Simulation summary

r2SCAN run on tetragonal Zr4Cu (I4/mmm, No. 139) (remark: doubtful) finished: ħω_p,ab = 3.834 eV